Calculated properties

crystal & system & theory & remark & result \\
\hline
W(C$_6$H$_6$)$_2$* → W(C$_6$H$_6$)* + C$_6$H$_6$* on Si-terminated tetragonal WSi$_2$(112) & - & r²SCAN+rVV10//rev-vdW-DF2 & the same calculation in rev-vdW-DF2 missed its lab check; the path may rise further; the barrier may be far too high, as the path may not begin at the reactant's lowest pose; only an estimate, as no saddle converged & reaction barrier measured from the adsorbed reactant 2.14 eV; transition-state energy referenced to the vapour-phase reactant 0.72 eV \\
surface reaction CHCHC_ads → CHC_ads + CH_ads over Ru(10$\bar{1}$1) & - & rev-vdW-DF2 & this method missed its lab check & reaction barrier measured from the adsorbed reactant 0.54 eV \\
the reaction (CH3)3CNH2* → CH3C(CH2)(CH3)NH2* + H* on Mo(110) & - & rev-vdW-DF2 & this method missed its lab check & reaction barrier measured from the adsorbed reactant 0.64 eV; transition-state energy referenced to the vapour-phase reactant -0.70 eV \\
the reaction Ir(Me-amd)* → Ir* + Me-amd* on Ir(111) & Me-amd: N,N'-dimethylacetamidinate & rev-vdW-DF2 & this method missed its lab check & reaction barrier measured from the adsorbed reactant 0.58 eV \\
dissociation of adsorbed CH$_3$N into adsorbed CH$_2$N and H on Si/Ti-terminated C54 TiSi$_2$(131) (a < b < c setting) & - & r²SCAN+rVV10//rev-vdW-DF2 & the same calculation in rev-vdW-DF2 missed its lab check & reaction barrier measured from the adsorbed reactant 0.85 eV \\
C–C bond scission (C2* → 2 C*) on the Al–Ir-terminated (110) surface of IrAl & - & r²SCAN+rVV10//rev-vdW-DF2 & the same calculation in rev-vdW-DF2 missed its lab check; the surface itself rearranges; only an estimate, as no saddle converged & reaction barrier measured from the adsorbed reactant 2.56 eV \\
SiCl$_4$_ads → SiCl$_3$_ads + Cl_ads on silicon-terminated Mo$_3$Si(110) & - & rev-vdW-DF2 & this method missed its lab check; DFT didn't follow the whole path & reaction barrier measured from the adsorbed reactant 0.26 eV; transition-state energy referenced to the vapour-phase reactant -0.17 eV \\
bond scission of adsorbed CHCHCHCCCHO that gives CCHCHCCCHO* and H* on rhodium (211) & - & optB88-vdW//rev-vdW-DF2 & the same calculation in rev-vdW-DF2 missed its lab check & reaction barrier measured from the adsorbed reactant 0.50 eV \\
the reaction SiHCl* → SiCl* + H* on Si/Ti-terminated Ti5Si3(0001) & - & rev-vdW-DF2 & this method missed its lab check; the program warned about an electronic state; the barrier may be too low, as DFT didn't follow the whole path & reaction barrier measured from the adsorbed reactant 0.72 eV \\
CH$_3$C(CH)O_ads → CH$_2$C(CH)O_ads + H_ads on silicon-terminated NiSi$_2$(111) & - & r²SCAN+rVV10//rev-vdW-DF2 & the same calculation in rev-vdW-DF2 missed its lab check & reaction barrier measured from the adsorbed reactant 1.05 eV \\
dissociation of adsorbed HCl into adsorbed Cl and H on Ni/Si-terminated NiSi(111) & - & rev-vdW-DF2 & this method missed its lab check & reaction barrier measured from the adsorbed reactant 0.06 eV; transition-state energy referenced to the vapour-phase reactant -0.22 eV \\
the reaction Al(CH3CH(CH2)CH3)2Cl* → Al(CH3CH(CH2)CH3)2* + Cl* on Al-terminated Al3Ti(110) & - & rev-vdW-DF2 & this method missed its lab check & reaction barrier measured from the adsorbed reactant 0.35 eV; transition-state energy referenced to the vapour-phase reactant -1.12 eV \\
decomposition of chemisorbed or physisorbed CH$_3$CH(CH$_3$)NCHCH$_3$ to surface-bound CH$_3$CH(CH$_3$)NCCH$_3$ and H on Al/Ni-terminated NiAl(110) & - & optB88-vdW//rev-vdW-DF2 & the same calculation in rev-vdW-DF2 missed its lab check & reaction barrier measured from the adsorbed reactant 0.72 eV; transition-state energy referenced to the vapour-phase reactant -0.38 eV \\
the reaction CH3OH* → CH3O* + H* on Al/Co-terminated CoAl(110) & - & r²SCAN+rVV10//rev-vdW-DF2 & the same calculation in rev-vdW-DF2 missed its lab check; the slab's lower magnetic state isn't used & reaction barrier measured from the adsorbed reactant 0.38 eV; transition-state energy referenced to the vapour-phase reactant -0.27 eV \\
reaction O2* → 2 O* on Sc/Si-terminated ScSi(010) (axes c < a < b) & - & rev-vdW-DF2 & this method missed its lab check; the program warned about an electronic state; it probably has a faster way to split & reaction barrier measured from the adsorbed reactant 0.26 eV; transition-state energy referenced to the vapour-phase reactant -3.76 eV \\
the reaction Ti(CH3CH(CH3)OH)N* → TiN* + CH3CH(CH3)OH* on N/Ti-terminated TiN(100) & - & r²SCAN+rVV10//rev-vdW-DF2 & the same calculation in rev-vdW-DF2 missed its lab check & reaction barrier measured from the adsorbed reactant 0.49 eV \\
the reaction CH3CH2CH2CH2* → CH3CH2CH2CH* + H* on Si-terminated CoSi2(111) & - & r²SCAN+rVV10//rev-vdW-DF2 & the same calculation in rev-vdW-DF2 missed its lab check & reaction barrier measured from the adsorbed reactant 0.52 eV \\
elementary step (CH$_3$)$_3$CNH$_2$* → CH$_3$C(CH$_2$)(CH$_3$)NH$_2$* + H* on β-Mo$_2$N(001) (Mo/N termination) & - & RPBE//rev-vdW-DF2 & - & reaction barrier measured from the adsorbed reactant 0.89 eV; transition-state energy referenced to the vapour-phase reactant 0.43 eV \\
CH$_3$CHCHC_ads → CH$_2$CHCHC_ads + H_ads on silicon-terminated NbSi$_2$(10$\bar{1}$2) & - & RPBE//rev-vdW-DF2 & - & reaction barrier measured from the adsorbed reactant 1.31 eV \\
decomposition SiHCl* → SiCl* + H* over MnP-structured RhSi (011), Si termination, axes b < a < c & - & r²SCAN+rVV10//rev-vdW-DF2 & the same calculation in rev-vdW-DF2 missed its lab check & reaction barrier measured from the adsorbed reactant 0.53 eV \\
the reaction CH3C(CH3)NC(CH3)N* → CH3C(CH3)N* + CH3CN* on Co/Si-terminated CoSi(100) & - & RPBE//rev-vdW-DF2 & - & reaction barrier measured from the adsorbed reactant 0.76 eV \\
decomposition of chemisorbed or physisorbed HfNBr$_2$ to surface-bound HfNBr and Br on Hf/N-terminated HfN(100) & - & optB88-vdW//rev-vdW-DF2 & the same calculation in rev-vdW-DF2 missed its lab check; the program warned about an electronic state & reaction barrier measured from the adsorbed reactant 0.80 eV \\
bond scission of adsorbed CHCOH that gives CCOH* and H* on copper (111) & - & r²SCAN+rVV10//rev-vdW-DF2 & the same calculation in rev-vdW-DF2 missed its lab check & reaction barrier measured from the adsorbed reactant 1.82 eV; transition-state energy referenced to the vapour-phase reactant -0.59 eV \\
the reaction AlH2Cl* → AlH2* + Cl* on Al/Rh-terminated RhAl(110) & - & rev-vdW-DF2 & this method missed its lab check & reaction barrier measured from the adsorbed reactant 0.63 eV; transition-state energy referenced to the vapour-phase reactant -2.51 eV \\
CH$_2$CCHCHCHCHCC* → CH$_2$CCHCH* + CHCHCC* step on the Si-terminated PtSi(011) surface, indexed with b < a < c & - & optB88-vdW//rev-vdW-DF2 & the same calculation in rev-vdW-DF2 missed its lab check; a much lower path may exist & reaction barrier measured from the adsorbed reactant 2.09 eV \\
the reaction IrH(PF3)2* → Ir(PF3)2* + H* on Si-terminated IrSi(011) (axes b < a < c) & - & optB88-vdW//rev-vdW-DF2 & the same calculation in rev-vdW-DF2 missed its lab check & reaction barrier measured from the adsorbed reactant 0.42 eV \\